1. zinc-blende GaAs (F-43m), Ga on As's site next to interstitial H, charge 0, spin 1/2, about Cs symmetry, nucleus: As with 4 Ga at 2.44 to 2.46 Å, 4.11 Å from the atom with the most spin, mean of 2 alike: PBEsol on HSE06 geometries (remark: the isotropic part lacks core polarization; in a test radical the isotropic part was over 25% off the all-electron value) ⁷⁵As isotropic hfcc 21.1 MHz, ⁷⁵As dipolar hyperfine coupling A_dip (A∥ = A_iso + 2A_dip) 13.7 MHz